DFT results

According to LDA, In₂AlGaTeSe₃ (Cm) (remark: doubtful: it includes the strain energy of another functional's geometry) has a ΔHf of -0.42 eV per atom.
At the LDA level, Be₄CdS₅ (I4̄m2) shows a ΔHf of -1.05 eV per atom.
At the LDA level, Nb₃Se₂ (I4/mmm) (remark: doubtful: it includes the strain energy of another functional's geometry) shows a ΔHf of -0.60 eV per atom.
According to PBEsol, ScGaSe₂O₆F₂ (Pm) has a ΔHf of -1.88 eV per atom.
At the MACE-MPA-0+D3(BJ) (machine-learned potential) level, SrMg2TeO6 (R-3) shows a ΔHf of -2.36 eV per atom.
At the MACE-MPA-0 (machine-learned potential) level, MgZn₃O₄ (Pmmm) shows a ΔHf of -1.79 eV per atom.
According to PBEsol, TiNH (F4̄3m) has a ΔHf of -0.97 eV per atom.
At the MS2 level, Pb3CdSTe3 (R3m) (remark: doubtful: it includes the strain energy of another functional's geometry) shows a ΔHf of -0.37 eV per atom.
At the TPSS level, CsNaCdS₂ (I4̄m2) shows a ΔHf of -0.98 eV per atom.
According to PBEsol, MgHfZn2 (Fm-3m) has a ΔHf of -0.14 eV per atom.
At the OFR2 level, TiPt (Cmcm) (remark: doubtful: it includes the strain energy of another functional's geometry) shows a ΔHf of -0.95 eV per atom.
According to r2SCAN, Ti₃Pt₂Ga (P4/mmm) has a ΔHf of -0.82 eV per atom.
According to TM, Al₅N₃P₂ (R3m) (remark: doubtful: it includes the strain energy of another functional's geometry) has a ΔHf of -0.75 eV per atom.
According to PBEsol, MgCdSSe (R3m) has a ΔHf of -0.96 eV per atom.
According to r2SCAN, Ba₂Mg₃CdSb₄ (C222) has a ΔHf of -0.86 eV per atom.
At the LDA level, ZrPtSi (Pnma) (remark: doubtful: it includes the strain energy of another functional's geometry) shows a ΔHf of -1.25 eV per atom.
At the SG4 level, In₄NPSbAs (I4̄) shows a ΔHf of 0.01 eV per atom.
At the r2SCAN level, GaAsO₃ (R3m) shows a ΔHf of -1.63 eV per atom.
At the PBEsol level, Ga₄Al₂AsP₅ (Cm) shows a ΔHf of -0.43 eV per atom.
When TiO2 (phase not stated) is measured, the formation enthalpy is -944.7 kJ/mol (298 K). At the vdW-DF2 level, TiO₂ (titanium(IV) oxide) (I4/mmm) shows a ΔHf of -3.34 eV per atom.
According to r²SCAN-L, TaWTi2C4 (Pmm2) has a ΔHf of -0.22 eV per atom.
According to MACE-MPA-0 (machine-learned potential), ScZrRu₂ (P4/mmm) has a ΔHf of -0.64 eV per atom.
According to SCAN, Sr₂TiAlO₆ (Fm3̄m) has a ΔHf of -3.27 eV per atom.
According to r²SCAN+D3(BJ)-ATM, Mg2SnGeO6 (C2/m) (remark: doubtful: it includes the strain energy of another functional's geometry) has a ΔHf of -2.22 eV per atom.